Computed values

Formula  Symmetry  System  Method  Remark  Result
hydroxylated hexagonal La2O3(0001) (10.0 OH/nm²)  -  N atom (in C9H17N2Zr; bonded to 2 C and Zr; accepting an H bond from O; one of 2 alike) of the adsorbed product of the step O-H* + ZrCp(NMe2)3 → O-Zr(C5H5)(NMe2)2* + HNMe2, at a coverage of 0.83/nm²  HSE06 ΔSCF on r²SCAN+rVV10 geometries  not checked against measurements; one of several forms of this termination; the surface is metastable, as it has a lower form; the product may have lower forms; a little less sure, as it converged slowly  N 1s core-level binding-energy shift relative to N bonded to 2 C and Zr in gaseous ZrCp(NMe2)3, averaged over 3 such atoms -1.70 eV
intermediate in the aqueous oxidation of the Si-Si bond of SiF3-Si(SiH3)(GeH3)2 (a cluster model of SiGe) by HO2⁻  -  3 further explicit waters, etchant at 1 mol/L, multistep oxidation; at this point: adduct  B3LYP-D4/C-PCM  -  r(Si–Si_leaving) 2.365 Å; internuclear separation R(Si–O) of the new bond 1.766 Å; new bond–leaving group bond angle 85 deg
SiH3SiH2 adsorbed on Si-terminated CoSi2(111) precovered with 5.4 Co per nm²  -  1.12 nm² cell  r²SCAN+rVV10//rev-vdW-DF2  the same calculation in rev-vdW-DF2 missed its lab check on clean surfaces; may include the slab's own magnetism; a bond is so stretched that an adsorbate may be little more than its pieces  change in E_ads with respect to the pristine surface (positive = less strongly bound) -1.40 eV
Co2Si (cobalt silicide)  #62  randomly placed Co vacancies, starting from ferromagnetic order, with defects on 9% of cobalt positions, or 6.2 out of 100 sites in the crystal  LDA on PBEsol geometries  any ferromagnetism of this host is weak, and may not be real  mean absolute value of the on-site magnetic moments mi 0.02 μ_B; largest local magnetic moment magnitude 0.25 μ_B
gaseous ZrMe(OMe)  -  name: methoxo(methyl)zirconium  G0W0@ωB97X-D3(BJ)//ωB97X-D3(BJ)  not checked against measurements; a ground state's spin is unsure  binding energy of occupied level 13 counted down from the HOMO, degenerate levels counted once 36.6 eV
Al substituting for Hf at the (-111) twin boundary in monoclinic HfO2  -  charge -1e, solute coverage 1/1.32 nm⁻²  PBEsol  not checked against measurements; no finite-size charge correction; the two grains differ in potential  impurity segregation energy at the most favourable site with respect to a substitutional lattice site in bulk HfO2 (negative = exothermic) -0.52 eV
gas-phase protolysis YCp3 + HCOOH → Y(HCOO)Cp2 + CpH  -  -  transition-state theory with Eckart tunneling on r²SCAN-D4//ωB97X-D3(BJ)  the same calculation in ωB97M-V missed its lab check on rates; overstated, as the saddle lies below the reactants  log₁₀[k∞(100 °C)/(cm³ molec⁻¹ s⁻¹)] -9.5; log₁₀[k∞(200 °C)/(cm³ molec⁻¹ s⁻¹)] -9.7; log₁₀[k∞(300 °C)/(cm³ molec⁻¹ s⁻¹)] -10.3; log₁₀[k∞(400 °C)/(cm³ molec⁻¹ s⁻¹)] -10.8
Ir(111) with a quarter monolayer of O adsorbed at fcc hollows in a (2×2) pattern  -  Si atom (in C4H11NSi; bonded to H and N, and to O and Ir of the surface) of reacted SiH3(NEt2) (split into C4H11NSi (on Ir and O), OH (with O from the slab, with no bond to the surface) and H (on Ir)), at a coverage of 0.98/nm²  PBEsol ΔSCF on r²SCAN+rVV10 geometries  its lab check passed, but had no case like this; other products may be lower  Si 2p3/2 BE (vs. EF, one-point calibration to experiment) 100.19 eV
clean TiN(100) surface  -  C atom (bonded to 3 H, and to Ti of the surface) of intact adsorbed CH3, at a coverage of 0.86/nm²  r²SCAN on r²SCAN+rVV10 geometries  -  ground-state Bader charge of C -0.39 e
amorphous 1:4:1 indium-gallium-zinc oxide  -  O atom (bonded to 1 In and 2 Ga; 3.03 Å from the defect) at an O vacancy (charge 0; the missing O was bonded to 1 Ga and 2 Zn; nearest metals Zn at 1.5 Å, Ga at 1.7 Å, Zn at 1.9 Å, Ga at 3.2 Å and In at 3.6 Å)  LAK on r²SCAN geometries  such values missed their lab check; a learned potential made the glass; includes a lasting rearrangement of the glass  C_Q (e²qQ/h) of ¹⁷O 4.79 MHz
Ge  #227  -  r²SCAN  on a k-mesh that may miss the band edges  calculated bandgap 0.31 eV
Si0.5Ge0.5(100)-(2×1), with one Cl on each dimer atom  -  etch step (*Ge)SiCl3 + Cl(g) → *Ge• + SiCl4(g) (Cl• breaking the last Si-Ge back bond, from the Si side; once the site has reacted with 2 Cl2), at a site where one Si atom starts bonded to Cl at 2.07, Cl at 2.07, Cl at 2.09, Cl at 2.68, Ge at 2.55 Å, 1.22 nm² cell  rev-vdW-DF2//r²SCAN+rVV10  not checked against measurements; includes the strain of a crowded layer; one random arrangement of the alloy; other bonds change too; without the halogen atom's spin-orbit coupling  energy of reaction between the separated reactants and the separated products -4.22 eV; ΔE from separated reactants to adsorbed products, prior to desorption -4.52 eV
product complex of the gas-phase abstraction Pt(CH3)2(cod) + O → Pt(cyclo[CH2CH2CHCHCH2CHCHCH])(CH3)2 + OH  -  triplet; cod: 1,5-cyclooctadiene  PW6B95-D3(BJ)//ωB97X-D3(BJ)  not checked against measurements  relative enthalpy at 298 K (vs. separated reactants) -135.8 kJ mol⁻¹
diamond cubic Si  #227  S_Si–Sb_Si, charge 0, spin 1/2, about C3v symmetry, nucleus: S with 3 Si at 2.31 Å, part of the defect, 2.31 Å from the atom with the most spin  r²SCAN on HSE06 geometries  the cell is far too small for this state  quadrupole coupling constant (QCC) eQV_zz/h for sulfur-33 27.2 MHz; ∫(ρ↑ − ρ↓) dV over the atom's Voronoi cell 0.028 electrons
a-InZnO (In:Zn = 5:1)  -  O atom (neighbours In at 2.08 Å (which has 6 O), In at 2.22 Å (6 O), Zn at 2.25 Å (5 O), In at 2.27 Å (6 O)), defect-free quenched configuration #2, spectral broadening 1 eV, measured ZnO peak used as the energy calibration standard  r²SCAN with a full core hole  not checked against measurements; a learned potential made the glass  X-ray absorption cross-section σ at O K-edge peak 1 of 5 0.91 Mb; O K-edge XANES peak height (absolute cross section, 2nd of 5 peaks) 0.57 Mb; O K-edge absorption cross section at the 3rd of 5 peaks 0.71 Mb; peak absorption cross section σ_peak at the oxygen K edge (4th peak out of 5) 0.86 Mb; peak absorption cross section σ_peak at the oxygen K edge (5th peak out of 5) 0.37 Mb
[Cu(H2O)6]²⁺ + C5H8NO2⁻ = [Cu(C5H8NO2)(H2O)4]⁺ + 2 H2O (aqueous)  -  ligand, in any protonation state: L-prolinate  ωB97M-V/SMD//B3LYP-D4 with no outer waters  this method missed its lab check; the method's mean absolute error on like measurements is 9.3 log units  common logarithm of the equilibrium binding constant at 25 °C 18.7; ΔrG° at 25 °C -106.8 kJ mol⁻¹
α-quartz GeO2  #152  Al_Ge–Si_Ge, charge 0, spin 1/2, about C1 symmetry, nucleus: Ge with 4 O at 1.73 to 1.75 Å, 3.72 Å from the atom with the most spin  HSE06  HSE06, which gave the structure, may spread the hole too far; the isotropic part lacks core polarization  isotropic ⁷³Ge hyperfine constant 0.70 MHz; ⁷³Ge axial hyperfine parameter b (defined by A∥ = a + 2b) -0.05 MHz
first TS in OH⁻-mediated Si-Si bond cleavage of the silicon cluster Si(OH)3-SiH2F in water  -  3 further explicit waters, etchant at 1 mol/L, associative path; at this point: Si-O forms and H transfer  B3LYP-D4/C-PCM  -  r(Si–Si_leaving) 2.326 Å; modulus of the imaginary frequency ωi 104 cm-1; Si-O distance (forming bond) 2.472 Å; angle between the forming bond and the leaving-group bond 73 deg
α-Al2O3  #167  Zr_Al–Zr_Al, charge -1, spin 1/2, about Ci symmetry, nucleus: Al with 6 O at 1.82 to 1.99 Å, 3.24 Å from the atom with the most spin, mean of 2 alike  PBEsol on HSE06 geometries  the isotropic part lacks core polarization  ²⁷Al isotropic hyperfine coupling constant 26.5 MHz; ²⁷Al dipolar hyperfine coupling b (A∥ = a_iso + 2b) 0.49 MHz
bare (0001) facet of β-phase Si3N4  -  band of the rock of CH3 bonded to N (mixed with the N-C stretch of CH2 bonded to C and N; N-C stretch of CH3 bonded to N; the 2nd highest in wavenumber of 3 such; 6 modes per cell) at the reacting site after the step Hf(NEtMe)4 → Hf(NEtMe)3* + NEtMe*, lateral cell size 1.5 nm²  r²SCAN+rVV10  such values missed their lab check in r2SCAN+rVV10; the product may have lower forms  lowest harmonic normal-mode frequency within the band 1132 cm-1; position of the band's highest-lying mode in the harmonic approximation 1181 cm-1
t-phase HfO2 (P42/nmc) with 12.5% Tb (cation-site basis) and 3.12% compensating O vacancies (O-site basis)  -  fully relaxed, single Hf28Tb4O62 SQS  r²SCAN+rVV10  the tetragonal cell is distorted, and is tetragonal only on average  d_mean(O), bond length 2.154 Å
GaAs(100)-(2×2), ending in As dimers with one H each  -  band of the bend of AsH bonded to As and two Ga (the lower in wavenumber of 2 such; 4 modes per cell), lateral cell size 1.3 nm²  r²SCAN+rVV10  not checked against measurements  integrated IR absorption intensity per cell, polarised along the surface normal 0.0 km/mol
InGaZnO4 (indium gallium zinc oxide)  #10  Ga_Zn–Li_Zn, Ga and Zn ordered in rows, charge +1, spin 1/2, about C1 symmetry, nucleus: Li with 4 O at 1.92 to 2.03 Å, part of the defect, 2.01 Å from the atom with the most spin  HSE06  -  smallest-magnitude principal value of the ⁷Li hyperfine tensor 2.10 MHz; A(⁷Li) principal value (middle in magnitude) -5.29 MHz; ⁷Li A-tensor eigenvalue with the largest absolute value -6.25 MHz
fluorinated β-Ga2O3(010), with 11.6 F per nm²  -  ligand transfer F* + TiBr4 → Br* + TiFBr3, which hands Br to a top Ga atom (originally bonded to 3 F and 2 O), 1.37 nm² cell  RPBE//r²SCAN+rVV10  not checked against measurements; the surface is metastable, as it has a lower form  energy of the most stable bound configuration located relative to reactants at infinite separation -0.58 eV; energy of the separated products relative to the most strongly bound state found -0.03 eV
ZrB2  P6/mmm  Na migration by the interstitial mechanism  optB86b-vdW on r²SCAN geometries  not checked against measurements; may not be converged with the cell's size  formation energy of the highest transition state for Na migration, referenced to bulk Na 12.13 eV
w-AlN  -  Hf_Al–Vac_N, M_tot = 2 μ_B at q = 0, M_tot = 1 μ_B at q = -1  r²SCAN  such barriers missed their lab check, and real ones can be far lower  Marcus barrier for electron capture in charge state 0 0.09 eV
gaseous CoCl2(AsH3)  -  name: (arsine)dichlorocobalt  B2GP-PLYP-D3(BJ)//ωB97X-D3(BJ)  not checked against measurements; another form is lower in this method  adiabatic electron affinity (AEA) with the anion as a loose complex of fragments 2.32 eV; vertical detachment energy (VDE) of the anion as a loosely bound fragment complex 2.93 eV
reaction 8/3 Ti(CH3)Cl3(g) + 8/3 [Al(CH3)2Cl]2(g) → TiAl2(s) + 5/3 TiCl4(g) + 10/3 Al(CH3)Cl2(g) + 10 CH3(g)  -  -  rev-vdW-DF2  this method missed its lab check, putting depositions too far uphill  electronic reaction energy ΔEr 20.64 eV; reaction Gibbs energy at 200 °C with all gaseous species at partial pressures of 1 bar 13.03 eV; reaction Gibbs energy at 300 °C with all gaseous species at partial pressures of 1 bar 11.65 eV; reaction Gibbs energy at 400 °C with all gaseous species at partial pressures of 1 bar 10.30 eV
AlCp adsorbed on Al-terminated Ni2Al3(10-11)  -  -  RPBE//rev-vdW-DF2  the same calculation in rev-vdW-DF2 missed its lab check  formation energy (against AlCp(g)) -1.34 eV; formation energy E_f with respect to solid aluminum and gaseous CH4 and H2 5.89 eV
gas-phase protonolysis TS for TaCl3I2 + HI → TaCl2I3 + HCl  -  along the singlet reaction coordinate  ωB97X-D3(BJ)  -  modulus of the imaginary frequency ω‡ 621 cm-1; net charge of the first reactant fragment from Hirshfeld population analysis -0.05 e
ZB InP  -  H_i–H_i, charge 0, D2d symmetry, local vibrational mode: the 3rd highest of 3, mainly a rattling of the whole H2 molecule  r²SCAN  -  fractional contribution of one of the defect's two hydrogen atoms to the kinetic energy of the mode 0.48; modal KE fraction on the other defect H 0.48; angle between ⟨100⟩ and the displacement of one of the two H atoms in the defect 2 deg
reaction of Ta(CH3)3Cl2 with HI to form Ta(CH3)3ClI and HCl in the gas phase  -  -  ωB97M-V//ωB97X-D3(BJ)  this method missed its lab check on transition metals' reaction enthalpies  molar reaction enthalpy ΔrH at T = 298 K 26.3 kJ mol⁻¹; Gibbs free energy of reaction at 100 °C and 1 bar 24.4 kJ mol⁻¹; Gibbs free energy of reaction at 200 °C and 1 bar 24.1 kJ mol⁻¹; Gibbs free energy of reaction at 300 °C and 1 bar 23.8 kJ mol⁻¹; Gibbs free energy of reaction at 400 °C and 1 bar 23.5 kJ mol⁻¹